DFT results

Within r²SCAN ΔSCF on r²SCAN+rVV10 geometries, a surface Ta atom (bonded to 10 Ta, and to Ga of the adsorbate; level with the adsorbate-free surface's top heavy atom; one of 2 alike) beside reacted GaMe3 (split into CH3Ga (on Ta) and 2 × CH3 (on Ta)) on bare Ta(110) (coverage 0.81 per nm²) (remark: its lab check passed, but had no case like this; other products may be lower) is found to have a BE(Ta 4f7/2) relative to the Fermi edge with single-line experimental calibration of 21.76 eV, a Ta 4f7/2 BE shift from the substrate signal of 0.19 eV, an initial-state Ta 4f7/2 chemical shift referenced to the substrate signal of 0.27 eV and a relaxation contribution to the Ta 4f7/2 chemical shift with respect to the substrate peak of -0.08 eV.